Relaxed structures from a DFT study of these cases:
- an N vacancy with added H near the interface of Al2O3 on GaN(0001)
- an N vacancy near the interface of Al2O3 on GaN(0001)

They can include metastable forms and reference structures, such as a clean host or a free molecule. Learned potentials proposed many of the starting structures, and made any amorphous part.

A periodic cell (Al52Ga75H5N74O79, charge -1, net moment 1 μB), relaxed in r2SCAN:
285
Lattice="11.4785 0 0 -0.4415 11.47 0 -0.3313 -0.3754 23.6772" pbc="T T T"
N 7.856 5.509 0.035
N 0.787 10.118 0.011
N 8.742 2.474 0.114
N 2.513 4.035 0.11
N 6.951 8.567 0.142
N 6.534 0.187 0.232
N 0.333 1.711 0.19
N 10.966 4.808 0.15
N 4.737 6.281 0.181
N 1.676 7.085 0.247
N 3.895 9.377 0.193
N 10.027 7.844 0.268
N 9.15 10.904 0.275
Ga 5.154 1.499 0.683
Ga 2.152 2.215 0.721
Ga 7.351 3.752 0.684
Ga 2.537 10.643 0.746
Ga 10.476 3.03 0.788
Ga 4.306 4.484 0.774
Ga 9.572 6.019 0.809
Ga 6.549 6.764 0.778
Ga 0.328 8.383 0.805
Ga 5.66 9.84 0.833
Ga 10.961 11.358 0.794
Ga 8.297 0.746 0.853
Ga 1.227 5.292 0.872
Ga 3.46 7.587 0.852
Ga 8.675 9.097 0.877
N 5.181 1.456 2.667
N 2.107 2.225 2.682
N 10.503 2.997 2.732
N 7.39 3.739 2.678
N 4.302 4.501 2.728
N 9.608 6.024 2.749
N 6.529 6.798 2.729
N 0.297 8.4 2.702
N 2.536 10.639 2.703
N 10.94 11.409 2.729
N 8.283 0.708 2.775
N 1.236 5.344 2.82
N 3.413 7.578 2.78
N 8.7 9.112 2.792
N 5.642 9.869 2.763
Ga 5.634 3.227 3.349
Ga 6.504 0.195 3.372
Ga 3.426 0.948 3.35
Ga 0.348 1.716 3.372
Ga 8.727 2.498 3.378
Ga 2.535 4.008 3.391
Ga 10.954 4.777 3.414
Ga 7.841 5.509 3.368
Ga 4.753 6.291 3.366
Ga 10.039 7.823 3.37
Ga 6.947 8.579 3.411
Ga 3.861 9.363 3.383
Ga 0.78 10.14 3.389
Ga 9.175 10.896 3.394
Ga 1.598 7.197 3.601
N 6.525 0.182 5.319
N 3.432 0.907 5.306
N 0.344 1.671 5.328
N 8.733 2.455 5.331
N 5.643 3.213 5.307
N 2.541 3.924 5.335
N 7.875 5.495 5.316
N 4.839 6.261 5.307
N 10.017 7.799 5.311
N 3.9 9.361 5.331
N 0.78 10.098 5.327
N 9.183 10.877 5.341
N 10.933 4.701 5.361
N 6.971 8.587 5.352
Ga 0.433 8.164 5.774
Ga 4.304 4.497 5.933
Ga 8.291 0.671 5.963
Ga 5.186 1.436 5.953
Ga 2.108 2.159 5.979
Ga 10.5 2.928 5.993
Ga 7.408 3.728 5.958
Ga 9.637 6.013 5.962
Ga 6.575 6.783 5.952
Ga 3.506 7.545 5.952
Ga 8.756 9.086 5.968
Ga 5.652 9.872 5.969
Ga 2.541 10.592 5.965
Ga -0.523 11.352 5.988
Ga 1.204 5.19 6.082
H 2.36 6.349 6.067
N 0.399 8.252 7.836
N 8.304 0.648 7.919
N 5.184 1.433 7.904
N 2.107 2.164 7.946
N 7.423 3.72 7.913
N 4.318 4.494 7.884
N 9.622 5.99 7.919
N 6.563 6.796 7.901
N 3.474 7.578 7.936
N 8.788 9.068 7.922
N 5.657 9.871 7.918
N 2.552 10.605 7.919
N -0.501 11.341 7.947
N 10.52 2.914 7.958
N 1.204 5.18 8.072
Ga 5.641 3.219 8.508
Ga 4.789 6.283 8.494
Ga 1.706 7.013 8.545
Ga 10.116 7.762 8.533
Ga 7 8.598 8.514
Ga 3.887 9.355 8.549
Ga 6.525 0.189 8.561
Ga 3.432 0.9 8.584
Ga 0.36 1.635 8.631
Ga 8.741 2.426 8.55
Ga 2.588 3.932 8.572
Ga 10.892 4.707 8.614
Ga 7.859 5.512 8.559
Ga 0.808 10.023 8.557
Ga 9.209 10.857 8.57
N 5.644 3.236 10.44
N 4.797 6.299 10.422
N 6.5 0.235 10.511
N 3.412 0.903 10.544
N 8.747 2.429 10.492
N 2.622 3.943 10.535
N 7.825 5.516 10.527
N 10.093 7.732 10.511
N 7.004 8.648 10.45
N 3.871 9.364 10.493
N 0.815 9.989 10.549
N 9.229 10.867 10.519
N 0.358 1.612 10.634
N 10.872 4.716 10.589
N 1.714 7.006 10.555
Ga 1.235 5.192 10.989
Ga 7.404 3.702 11.052
Ga 4.391 4.539 11.079
Ga 6.523 6.853 11.07
Ga 3.5 7.57 11.076
Ga 8.797 9.085 11.068
Ga 5.649 9.908 11.064
Ga 8.294 0.643 11.182
Ga 5.157 1.503 11.171
Ga 2.136 2.186 11.213
Ga 10.483 2.899 11.153
Ga 0.357 8.213 11.232
Ga 2.545 10.589 11.198
Ga 9.546 6.008 11.271
Ga -0.494 11.241 11.275
H 8.333 0.581 12.716
O 1.115 5.012 12.835
O 6.582 7.378 12.836
O 7.324 3.36 12.881
O 4.782 4.771 12.928
O 3.883 7.503 12.888
O 9.085 8.95 12.906
O 5.347 9.995 12.883
O 4.801 1.923 12.951
O 1.84 2.432 13.055
O 10.404 2.984 13.097
O 9.033 6.129 13.136
O -0.237 10.692 13.081
O 2.562 10.833 13.091
O 0.231 7.843 13.156
Al 5.609 3.302 13.746
Al 8.142 7.672 13.652
Al 0.519 3.577 13.787
Al 5.294 8.381 13.802
Al 8.736 2.901 13.888
Al 4.031 6.065 13.916
Al 0.845 6.367 13.924
Al 4.173 10.896 13.934
Al 10.576 9.192 14.053
Al 1.134 11.135 14.291
Al 2.848 2.396 14.532
O 8.652 1.332 14.756
O -0.286 5.237 14.827
O 2.428 6.197 14.762
O 6.968 8.621 14.849
Al 9.343 5.739 14.911
O 5.536 0.466 15.018
O 4.121 3.589 15.001
O 4.249 9.421 14.972
O 5.081 6.858 15.065
O 9.653 7.627 15.1
O 3.045 0.745 15.228
O 0.417 0.783 15.158
O 6.649 2.978 15.234
O 8.978 4.019 15.186
O 0.715 9.629 15.229
O 9.441 10.242 15.202
Al 10.145 0.497 15.358
O 1.362 3.146 15.365
Al 7.023 1.175 15.594
O 7.527 5.942 15.655
Al 7.962 9.642 15.936
Al 6.501 7.321 16.123
Al 7.463 4.223 16.292
Al 4.498 0.843 16.504
Al 2.418 6.493 16.509
Al 0.625 1.965 16.627
Al -0.165 5.06 16.631
O 7.258 11.094 16.561
Al 4.347 3.965 16.727
Al 4.067 9.162 16.662
O 10.329 1.423 16.839
O 2.58 8.22 16.846
O 0.748 6.482 16.92
Al 0.977 9.119 16.889
O 9.727 5.832 16.957
Al 9.623 7.616 17.016
O 7.971 8.275 17.079
O 6.148 1.44 17.211
O 3.818 2.373 17.29
O 5.327 8.061 17.347
O 5.924 4.526 17.374
O 3.235 5.219 17.41
O 10.769 8.911 17.434
O -0.038 3.541 17.501
O 3.974 10.757 17.462
O 8.508 3.823 17.773
Al 9.583 2.471 18.016
Al 7.155 0.375 18.081
O 1.503 1.387 18.103
O 1.555 9.87 18.473
Al 9.059 5.367 18.695
O 8.5 1.206 18.752
Al 3.307 2.337 18.98
O 9.693 7.235 19
Al 5.064 7.686 19.062
Al 10.259 9.308 19.119
Al 1.525 -0.01 19.206
Al 5.89 4.649 19.204
O 2.126 3.688 19.33
O 8.668 10.133 19.337
O 5.903 10.811 19.255
O -0.638 11.025 19.314
Al 0.307 3.485 19.392
O 10.715 4.976 19.424
Al 2.927 5.326 19.378
O 4.644 6.02 19.413
O 3.742 8.825 19.416
Al 4.087 10.666 19.363
O 10.571 2.204 19.507
O 1.679 6.652 19.465
O 3.396 0.621 19.601
Al 1.942 8.457 19.65
Al 9.858 0.514 19.678
O 4.802 3.286 19.678
O 7.536 5.21 19.706
Al -0.194 6.675 19.81
O 6.49 8.104 19.933
Al 7.106 9.696 19.864
O 0.113 8.51 20.07
O 1.576 -0.26 21.128
O 6.733 2.12 21.346
O 0.537 3.649 21.315
O 3.042 5.142 21.306
O 3.969 10.634 21.326
O 9.311 0.641 21.407
O 5.797 4.794 21.533
O 10.775 6.326 21.548
O 2.034 8.671 21.465
O 3.389 2.308 21.556
Al 5.234 2.962 21.573
O 8.974 3.875 21.59
O 7.234 9.768 21.631
Al 3.157 0.475 21.686
Al 7.599 5.141 21.661
O 8.008 6.931 21.713
O 4.816 7.653 21.738
O 10.013 9.275 21.715
Al 0.47 9.612 21.759
Al 8.349 2.152 21.907
Al 2.226 3.665 21.905
Al 6.619 8.079 21.89
Al 10.615 4.536 21.953
Al 4.466 5.91 22.003
Al 3.654 9.016 22.023
Al 9.616 7.536 22.127
Al 8.756 10.49 22.14
H -0.016 1.321 22.846
H 6.236 -0.218 22.888
H 1.356 6.705 22.905
N 3.085 0.531 23.653
N 5.252 2.882 23.652

A periodic cell (Al52Ga75H5N74O79, charge +4), relaxed in r2SCAN:
285
Lattice="11.4785 0 0 -0.4415 11.47 0 -0.3313 -0.3754 23.6772" pbc="T T T"
N 2.533 4.004 0.046
N 7.856 5.5 0.047
N 0.789 10.108 0.032
N 8.732 2.466 0.105
N 10.934 4.791 0.084
N 6.537 0.186 0.217
N 0.333 1.7 0.178
N 4.756 6.263 0.165
N 6.96 8.558 0.153
N 3.905 9.382 0.171
N 1.68 7.073 0.3
N 10.026 7.841 0.297
N 9.149 10.9 0.281
Ga 5.157 1.491 0.643
Ga 7.348 3.74 0.649
Ga 2.158 2.199 0.658
Ga 10.464 3.016 0.727
Ga 4.311 4.463 0.713
Ga 1.207 5.201 0.699
Ga 6.565 6.754 0.746
Ga 3.527 7.595 0.737
Ga 2.541 10.643 0.701
Ga 8.295 0.744 0.824
Ga 9.57 6.004 0.767
Ga 0.302 8.401 0.765
Ga 5.677 9.847 0.782
Ga 10.954 11.358 0.768
Ga 8.671 9.104 0.864
N 5.182 1.447 2.658
N 2.108 2.214 2.66
N 10.502 2.982 2.705
N 7.395 3.734 2.673
N 4.303 4.494 2.709
N 1.222 5.25 2.724
N 9.617 6.021 2.745
N 6.536 6.792 2.73
N 5.654 9.869 2.739
N 2.53 10.637 2.691
N 10.95 11.386 2.732
N 8.288 0.7 2.766
N 3.46 7.58 2.758
N 0.34 8.349 2.77
N 8.721 9.101 2.806
Ga 1.674 7.05 2.92
Ga 6.512 0.202 3.332
Ga 3.432 0.952 3.306
Ga 0.35 1.711 3.323
Ga 8.723 2.49 3.336
Ga 5.645 3.214 3.304
Ga 2.558 3.97 3.318
Ga 10.925 4.749 3.342
Ga 7.844 5.493 3.328
Ga 4.785 6.257 3.299
Ga 10.033 7.803 3.348
Ga 3.877 9.409 3.295
Ga 6.951 8.578 3.365
Ga 0.794 10.143 3.362
Ga 9.174 10.898 3.371
N 6.523 0.2 5.297
N 3.425 0.935 5.287
N 0.351 1.718 5.305
N 8.732 2.471 5.31
N 5.64 3.232 5.288
N 2.554 3.993 5.311
N 10.936 4.759 5.322
N 7.869 5.506 5.301
N 4.769 6.28 5.295
N 10.039 7.802 5.322
N 6.941 8.584 5.331
N 3.865 9.422 5.268
N 0.785 10.126 5.329
N 9.183 10.885 5.337
Ga 5.188 1.451 5.933
Ga 7.406 3.73 5.947
Ga 4.333 4.485 5.927
Ga 6.593 6.782 5.932
Ga 3.765 7.706 5.918
Ga 5.671 9.921 5.947
Ga 11.359 -0.021 5.995
Ga 8.285 0.689 5.957
Ga 2.116 2.155 5.98
Ga 10.467 2.929 5.98
Ga 9.607 6.02 5.981
Ga 8.682 9.122 5.971
Ga 2.536 10.657 5.985
Ga 1.132 4.893 6.125
Ga 0.043 8.605 6.113
N 3.194 7.632 7.728
N -0.081 -0.086 7.943
N 8.285 0.655 7.906
N 5.168 1.416 7.879
N 2.099 2.208 7.935
N 10.518 2.948 7.935
N 7.421 3.727 7.9
N 4.328 4.495 7.873
N 9.64 6.018 7.92
H 3.524 6.679 7.904
N 6.614 6.801 7.879
N 8.739 9.095 7.915
N 5.609 9.847 7.886
N 2.517 10.615 7.919
N 1.217 5.25 7.976
N 0.258 8.357 7.955
Ga 5.668 3.151 8.522
Ga 6.513 0.183 8.566
Ga 3.42 0.927 8.605
Ga 8.739 2.425 8.564
Ga 2.599 3.953 8.613
Ga 10.874 4.718 8.643
Ga 7.925 5.482 8.592
Ga 1.496 7.073 8.611
Ga 9.984 7.789 8.648
Ga 6.971 8.624 8.553
Ga 3.859 9.407 8.576
Ga 9.187 10.882 8.603
Ga 0.345 1.672 8.661
Ga 5.145 5.996 8.677
Ga 0.777 10.129 8.671
N 5.635 3.241 10.428
N 6.484 0.232 10.494
N 3.398 0.908 10.539
N 8.745 2.436 10.486
N 2.604 3.967 10.533
N 7.821 5.521 10.534
N 4.804 6.291 10.458
N 1.683 7.024 10.533
N 6.983 8.655 10.465
N 3.847 9.35 10.471
N 9.217 10.878 10.534
N 0.345 1.628 10.634
N 10.874 4.733 10.578
N 10.057 7.746 10.566
N 0.793 10.012 10.597
Ga 1.221 5.206 11.045
Ga 7.4 3.699 11.078
Ga 4.375 4.503 11.148
Ga 3.481 7.576 11.097
Ga 8.766 9.115 11.145
Ga 5.631 9.916 11.096
Ga 8.274 0.655 11.204
Ga 5.151 1.497 11.186
Ga 2.121 2.186 11.241
Ga 10.473 2.91 11.192
Ga 6.546 6.868 11.152
Ga 2.531 10.599 11.241
Ga 9.539 6.014 11.339
Ga 0.323 8.24 11.304
Ga -0.52 11.269 11.347
H 8.285 0.571 12.732
O 4.778 1.947 12.931
O 7.321 3.348 12.879
O 4.816 4.784 12.934
O 1.111 5.046 12.854
O 6.603 7.409 12.877
O 3.902 7.502 12.872
O 9.083 8.967 12.949
O 5.303 10.02 12.883
O 1.833 2.459 13.048
O 10.396 3.014 13.098
O -0.25 10.715 13.119
O 2.541 10.817 13.089
O 9.039 6.132 13.155
O 0.232 7.843 13.162
Al 8.159 7.685 13.732
Al 5.614 3.289 13.777
Al 0.511 3.609 13.825
Al 5.3 8.422 13.845
Al 8.722 2.91 13.926
Al 4.062 6.078 13.929
Al 0.861 6.393 13.979
Al 4.135 10.941 13.977
Al 10.57 9.211 14.127
Al 1.135 11.114 14.354
Al 2.848 2.383 14.53
O 8.673 1.325 14.752
O -0.262 5.229 14.845
O 2.467 6.19 14.754
Al 9.361 5.74 14.949
O 6.966 8.656 14.878
O 5.563 0.499 15.013
O 4.133 3.579 14.988
O 4.248 9.451 14.983
O 5.091 6.89 15.074
O 9.638 7.635 15.113
O 3.092 0.706 15.178
O 0.453 0.763 15.247
O 6.685 2.984 15.226
O 8.98 4.035 15.203
O 0.7 9.571 15.231
O 9.448 10.268 15.249
Al 10.168 0.526 15.408
O 1.384 3.136 15.355
Al 7.051 1.18 15.61
O 7.546 5.975 15.667
Al 7.962 9.67 15.973
Al 6.508 7.345 16.156
Al 7.456 4.248 16.293
Al 4.53 0.858 16.511
Al 2.478 6.532 16.491
O 7.262 11.122 16.588
Al 0.641 2.037 16.669
Al 4.321 3.967 16.721
Al -0.097 5.16 16.653
Al 4.096 9.197 16.678
O 10.33 1.57 16.826
O 0.758 6.679 16.765
O 2.65 8.232 16.865
Al 0.96 8.964 16.88
O 9.769 5.842 16.98
Al 9.594 7.621 17.055
O 7.958 8.294 17.108
O 6.155 1.476 17.218
O 3.795 2.369 17.264
O 5.899 4.548 17.344
O 3.187 5.211 17.416
O 5.338 8.081 17.37
O 10.737 8.91 17.443
O 0.132 3.674 17.536
O 3.997 10.782 17.481
O 8.487 3.855 17.785
Al 7.121 0.384 18.102
Al 9.486 2.465 18.052
O 1.522 1.443 18.159
O 1.537 9.829 18.457
Al 9.052 5.374 18.722
O 8.477 1.187 18.784
Al 3.268 2.312 18.95
O 9.678 7.205 19.026
Al 5.067 7.688 19.075
Al 10.283 9.355 19.107
Al 1.542 -0.028 19.183
Al 5.876 4.643 19.167
O 5.907 10.799 19.273
O -0.626 11.061 19.288
Al 0.315 3.476 19.385
O 2.151 3.683 19.431
Al 2.909 5.341 19.373
O 4.632 6.019 19.427
O 1.63 6.65 19.423
O 8.694 10.139 19.4
Al 4.099 10.664 19.375
O 10.542 2.229 19.481
O 10.672 4.952 19.546
O 3.743 8.822 19.472
O 3.389 0.601 19.607
Al 1.929 8.454 19.645
Al 9.868 0.525 19.691
O 4.807 3.27 19.652
O 7.505 5.22 19.707
Al -0.22 6.688 19.848
Al 7.117 9.69 19.869
O 6.496 8.097 19.951
O 0.092 8.527 20.091
O 1.577 -0.285 21.134
O 0.519 3.591 21.325
O 3.015 5.181 21.314
O 3.983 10.637 21.339
O 9.337 0.65 21.426
O 6.714 2.055 21.353
Al 5.232 2.932 21.508
O 5.791 4.758 21.549
O 2.022 8.632 21.482
Al 3.163 0.464 21.647
O 3.421 2.288 21.559
O 8.928 3.86 21.577
Al 7.58 5.132 21.621
O 10.8 6.35 21.596
O 7.234 9.763 21.648
O 8.012 6.915 21.739
Al 0.463 9.596 21.738
Al 2.235 3.642 21.79
Al 10.584 4.527 21.83
O 4.83 7.642 21.761
O 10.024 9.272 21.772
Al 8.333 2.134 21.882
Al 6.628 8.073 21.873
Al 4.477 5.897 21.956
Al 3.661 9.007 21.963
Al 9.612 7.54 22.132
Al 8.758 10.489 22.126
H -0.022 1.305 22.833
H 6.241 -0.211 22.871
H 1.343 6.736 22.951
N 3.089 0.52 23.644
N 5.26 2.867 23.66

A periodic cell (Al52Ga75H5N74O79, charge +4), relaxed in r2SCAN:
285
Lattice="11.4785 0 0 -0.4415 11.47 0 -0.3313 -0.3754 23.6772" pbc="T T T"
N 2.543 3.982 0.016
N 10.921 4.773 0.041
N 7.858 5.488 0.036
N 0.803 10.111 0.036
N 8.727 2.453 0.094
N 4.769 6.246 0.137
N 6.963 8.549 0.149
N 3.918 9.385 0.141
N 6.539 0.177 0.209
N 0.335 1.691 0.164
N 10.033 7.831 0.31
N 9.147 10.893 0.269
N 1.695 7.052 0.378
Ga 5.161 1.485 0.638
Ga 2.165 2.18 0.648
Ga 7.346 3.728 0.645
Ga 0.309 8.39 0.58
Ga 10.455 3.001 0.713
Ga 4.314 4.453 0.703
Ga 1.184 5.111 0.674
Ga 6.573 6.74 0.743
Ga 3.607 7.608 0.725
Ga 2.57 10.638 0.7
Ga 8.291 0.737 0.822
Ga 9.569 5.971 0.756
Ga 5.683 9.845 0.784
Ga 10.942 11.362 0.759
Ga 8.662 9.108 0.861
N 5.184 1.439 2.647
N 2.109 2.186 2.646
N 10.492 2.973 2.689
N 7.389 3.72 2.662
N 4.298 4.487 2.693
N 1.21 5.181 2.68
N 9.606 5.995 2.729
N 6.539 6.782 2.72
Ga 1.766 6.94 2.715
N 3.501 7.572 2.715
N 5.642 9.86 2.738
N 2.548 10.62 2.685
N 10.937 11.384 2.716
N 8.284 0.688 2.759
N 8.71 9.098 2.796
N 0.381 8.277 2.965
Ga 6.506 0.193 3.341
Ga 3.447 0.945 3.314
Ga 0.344 1.718 3.323
Ga 8.715 2.479 3.34
Ga 5.64 3.206 3.308
Ga 2.566 3.936 3.321
Ga 7.828 5.473 3.336
Ga 4.795 6.242 3.323
Ga 3.878 9.379 3.338
Ga 10.917 4.731 3.353
Ga 9.937 7.761 3.364
Ga 6.931 8.569 3.375
Ga 0.816 10.236 3.367
Ga 9.163 10.893 3.385
H 0.548 8.181 3.975
N 6.513 0.192 5.296
N 3.424 0.916 5.282
N 0.344 1.711 5.295
N 8.725 2.467 5.303
N 5.632 3.226 5.277
N 2.545 3.976 5.293
N 10.932 4.757 5.316
N 7.862 5.505 5.296
N 4.761 6.27 5.285
N 10.042 7.799 5.327
N 6.938 8.581 5.327
N 3.85 9.365 5.296
N 0.778 10.115 5.324
N 9.178 10.88 5.336
Ga 5.185 1.451 5.949
Ga 4.323 4.48 5.946
Ga 11.35 -0.021 6.007
Ga 8.275 0.688 5.967
Ga 2.113 2.142 5.982
Ga 10.459 2.926 5.986
Ga 7.395 3.728 5.955
Ga 9.597 6.011 6.002
Ga 6.582 6.777 5.958
Ga 8.672 9.121 5.987
Ga 5.661 9.913 5.965
Ga 2.543 10.636 6.004
Ga 1.134 4.885 6.126
Ga 3.785 7.663 6.063
Ga 0.026 8.615 6.181
N -0.08 -0.099 7.944
N 8.289 0.663 7.907
N 5.168 1.444 7.885
N 2.089 2.199 7.927
N 10.514 2.952 7.93
N 7.411 3.734 7.894
N 4.309 4.504 7.868
N 9.598 6.017 7.927
N 6.532 6.809 7.886
N 3.417 7.568 7.89
N 8.759 9.085 7.919
N 5.62 9.875 7.895
N 2.521 10.626 7.927
N 1.208 5.248 7.965
N 0.326 8.321 7.981
Ga 5.64 3.219 8.52
Ga 4.783 6.267 8.53
Ga 6.965 8.614 8.543
Ga 6.508 0.206 8.572
Ga 3.426 0.935 8.606
Ga 8.726 2.443 8.563
Ga 2.598 3.952 8.592
Ga 10.859 4.734 8.637
Ga 7.825 5.513 8.587
Ga 1.67 7.049 8.59
Ga 3.86 9.393 8.583
Ga 9.183 10.881 8.608
Ga 0.34 1.671 8.659
Ga 10.012 7.769 8.654
Ga 0.794 10.123 8.684
N 5.629 3.249 10.43
N 4.777 6.319 10.422
N 6.483 0.25 10.501
N 3.394 0.92 10.54
N 8.741 2.448 10.483
N 2.6 3.974 10.516
N 7.809 5.531 10.53
N 1.693 7.029 10.537
N 6.983 8.665 10.455
N 3.847 9.374 10.488
N 9.216 10.885 10.536
N 0.34 1.633 10.629
N 10.871 4.741 10.57
N 10.058 7.751 10.566
N 0.794 10.02 10.605
Ga 1.222 5.215 11.029
Ga 7.39 3.712 11.07
Ga 4.383 4.548 11.097
Ga 6.51 6.868 11.106
Ga 3.487 7.588 11.108
Ga 8.762 9.118 11.134
Ga 5.633 9.928 11.086
Ga 8.273 0.668 11.201
Ga 5.144 1.517 11.185
Ga 2.12 2.203 11.225
Ga 10.469 2.92 11.18
Ga 2.535 10.612 11.245
Ga 9.525 6.016 11.318
Ga 0.332 8.234 11.285
Ga -0.521 11.275 11.346
H 8.302 0.592 12.73
O 1.102 5.044 12.842
O 4.77 1.945 12.944
O 7.32 3.352 12.876
O 4.809 4.787 12.911
O 6.592 7.404 12.851
O 3.898 7.517 12.89
O 9.081 8.971 12.944
O 5.326 10.024 12.882
O 1.83 2.459 13.038
O 10.396 3.016 13.093
O 9.034 6.134 13.145
O -0.248 10.727 13.124
O 2.549 10.827 13.1
O 0.231 7.85 13.155
Al 8.148 7.683 13.7
Al 5.611 3.303 13.758
Al 0.515 3.606 13.807
Al 5.303 8.416 13.826
Al 8.725 2.912 13.915
Al 4.066 6.073 13.915
Al 0.862 6.396 13.957
Al 4.155 10.935 13.959
Al 10.574 9.216 14.108
Al 1.141 11.117 14.358
Al 2.858 2.389 14.508
O 2.466 6.184 14.741
O 8.671 1.333 14.756
O -0.265 5.247 14.842
Al 9.361 5.74 14.922
O 6.968 8.642 14.868
O 5.558 0.497 15.012
O 4.128 3.597 14.981
O 4.261 9.45 14.975
O 5.089 6.873 15.08
O 9.636 7.629 15.109
O 3.083 0.725 15.195
O 6.673 2.992 15.224
O 8.98 4.038 15.198
O 0.705 9.567 15.229
O 9.451 10.271 15.247
O 0.455 0.763 15.255
O 1.384 3.145 15.344
Al 10.171 0.532 15.403
Al 7.044 1.189 15.599
O 7.557 5.976 15.683
Al 7.96 9.67 15.953
Al 6.507 7.341 16.146
Al 7.457 4.249 16.287
Al 4.52 0.861 16.497
Al 2.496 6.535 16.47
Al -0.085 5.181 16.642
O 7.253 11.117 16.575
Al 0.647 2.051 16.654
Al 4.322 3.972 16.71
Al 4.107 9.2 16.664
O 10.334 1.594 16.815
O 0.772 6.707 16.754
O 2.67 8.229 16.868
Al 0.961 8.924 16.862
O 9.785 5.847 17.011
Al 9.586 7.623 17.02
O 7.96 8.307 17.108
O 6.151 1.477 17.214
O 3.796 2.377 17.264
O 5.896 4.551 17.344
O 3.185 5.215 17.418
O 5.344 8.082 17.369
O 10.738 8.892 17.438
O 0.155 3.705 17.542
O 4 10.781 17.475
O 8.484 3.858 17.787
Al 9.468 2.458 18.045
Al 7.113 0.374 18.085
O 1.511 1.462 18.164
O 1.538 9.82 18.447
Al 9.055 5.377 18.725
O 8.474 1.167 18.772
Al 3.277 2.312 18.947
O 9.679 7.205 19.062
Al 5.069 7.682 19.067
Al 10.28 9.342 19.09
Al 1.543 -0.03 19.157
Al 5.878 4.636 19.16
O 5.909 10.787 19.263
O -0.624 11.053 19.272
Al 0.322 3.455 19.371
O 2.162 3.679 19.449
Al 2.904 5.344 19.359
O 4.63 6.015 19.439
O 1.62 6.649 19.421
O 8.703 10.129 19.423
Al 4.101 10.661 19.358
O 10.532 2.226 19.469
O 3.747 8.815 19.487
O 3.385 0.595 19.594
O 4.815 3.261 19.65
O 10.66 4.935 19.608
Al 1.931 8.452 19.63
Al 9.87 0.517 19.68
O 7.503 5.222 19.706
Al -0.218 6.691 19.858
O 6.498 8.086 19.949
Al 7.117 9.68 19.859
O 0.094 8.537 20.091
O 1.575 -0.283 21.126
O 6.711 2.027 21.346
O 0.519 3.556 21.318
O 3.001 5.187 21.312
O 3.987 10.639 21.325
O 9.344 0.644 21.419
O 3.43 2.275 21.547
Al 5.238 2.915 21.5
O 5.793 4.74 21.541
O 2.019 8.627 21.479
Al 3.166 0.458 21.632
O 8.914 3.845 21.564
Al 7.576 5.117 21.614
O 10.823 6.363 21.619
O 7.231 9.754 21.643
O 8.009 6.904 21.746
Al 0.465 9.6 21.698
Al 2.24 3.628 21.753
Al 10.579 4.516 21.761
O 4.834 7.635 21.757
O 10.031 9.263 21.79
Al 8.329 2.121 21.872
Al 4.482 5.886 21.926
Al 6.624 8.066 21.868
Al 3.668 9.004 21.93
Al 9.6 7.532 22.116
Al 8.755 10.484 22.11
H -0.02 1.302 22.818
H 6.242 -0.22 22.863
H 1.397 6.674 23.025
N 3.095 0.508 23.632
N 5.262 2.857 23.648
